DFT results

Calculations on BiSbIn2O6 [R3] with HSE06 hybrid DFT yield a ΔE_mix vs. R3c BiInO3 and R3c SbInO3 of 12.25 meV/atom.